DFT results

According to GGA-PBEsol, ordered Mg0.2Cd0.4Hg0.4Te [R3m, no. 160] (+2% biaxial strain parallel to (0001)) has a lowest optical phonon at the zone centre (negative if imaginary) of 16.90 cm⁻¹.
At the GGA-PBEsol level, Rh2Ni2Mg3In [Fmmm, no. 69] (+1.5% biaxial strain parallel to (100)) shows a lowest optical phonon at the zone centre (negative if imaginary) of 66.54 cm⁻¹.
At the HSEsol level, CrIr3 [Pm-3m] shows a lowest optical phonon at the zone centre (negative if imaginary) of 138.9 cm⁻¹.
At the BEEF-vdW level, Zr3Te5Se [R3, no. 146] shows a lowest optical phonon at the zone centre (negative if imaginary) of 62.72 cm⁻¹.
According to PET-OMat-S (machine-learned potential), PdPt5Cu2 [I4/mmm] has a lowest optical phonon at the zone centre (negative if imaginary) of 61.75 cm⁻¹.
At the MACE-MPA-0 (machine-learned potential) level, NaCaIrH6 [F-43m, no. 216] shows a lowest optical phonon at the zone centre (negative if imaginary) of 140.5 cm⁻¹.
According to HSE, SrAg2Sn3 [P6/mmm, no. 191] has a lowest optical phonon at the zone centre (negative if imaginary) of 29.74 cm⁻¹.
At the r²SCAN level, K2MgZnSTe2 [Cm, no. 8] shows a lowest optical phonon at the zone centre (negative if imaginary) of 62.17 cm⁻¹, a mean electronic relative permittivity of 4.601 and a long-wavelength refractive index (mean over directions) of 2.145.
According to GGA-PBEsol, LaW2Si2C [P4/mmm, no. 123] has a lowest optical phonon at the zone centre (negative if imaginary) of 118.0 cm⁻¹, a resistivity from phonons at 300 K (in the basal plane) of 28.85 μΩ cm, a resistivity from phonons at 300 K (along c) of 35.94 μΩ cm, an electron-phonon coupling constant λ of 0.459 and an electrons' mean free path at 300 K of 5.396 nm.
At the r²SCAN+D3(BJ) level, ordered LiIn0.5Ga0.5Te2 [I-4, no. 82] shows a lowest optical phonon at the zone centre (negative if imaginary) of 46.79 cm⁻¹, a mean electronic relative permittivity of 6.559, a long-wavelength refractive index (mean over directions) of 2.561 and a birefringence (extraordinary less ordinary index) of 0.094.
According to PET-OMat-S (machine-learned potential), Mo2AlC [P6_3/mmc, no. 194] (fixed Ta2AlC cell) has a lowest optical phonon at the zone centre (negative if imaginary) of 56.23 cm⁻¹.
According to DFT-LDA, CdSn3S4 [P4/mmm, no. 123] has a lowest optical phonon at the zone centre (negative if imaginary) of 28.93 cm⁻¹.